Computed values

According to r2SCAN, the P63mc phase of GaN incorporating 2.7×10²¹ Si atoms per cm³ in place of 6.25% of its N atoms (periodic array of neutral dopants, at the undoped r2SCAN lattice, no spin-orbit coupling) (remark: not checked against measurements; the valence band edge is ill-defined) has a shift on doping of the lowest level into which the valence band edge splits (majority spin) of -0.156 eV, a spectral weight of the lowest level into which the valence band edge splits (majority spin) of 65 %, a shift on doping of the second-lowest level into which the valence band edge splits (majority spin) of 1.756 eV and a spectral weight of the second-lowest level into which the valence band edge splits (majority spin) of 21 %. At the r²SCAN ΔSCF level, an O atom (neighbours Ga at 1.94 Å (which has 4 O), Zn at 2.00 Å (4 O), In at 2.17 Å (5 O), In at 2.25 Å (5 O); 1.8 Å from the defect) at an O vacancy (charge +2; the missing O was bonded to 2 In and 1 Ga; nearest metals Ga at 1.7 Å, In at 2.5 Å, In at 2.7 Å, Zn at 3.1 Å and In at 3.4 Å) in reduced-density amorphous InGaZnO4 (ρ = 4.75 g cm⁻³) (remark: not checked against measurements; a learned potential made the glass; without the cell's charged background, about 0.2 eV higher per unit of positive charge) shows a core-level O 1s binding-energy shift (relative to its element's mean in the defect-free film) of 0.67 eV.